With r2SCAN, we obtain for Y6TeO12 in R-3 an energy of formation of -3.40 eV/atom.
Calculations on S7 Sc5 in C2/m with PBEsol yield an energy of formation of -1.98 eV/atom.
With r2SCAN+rVV10, we obtain for Fr3As2Cl9 in Pnma an energy of formation of -1.57 eV/atom.
With r2SCAN, we obtain for As2 Mo1 V1 in Pmc2$_1$ an energy of formation of -0.45 eV/atom.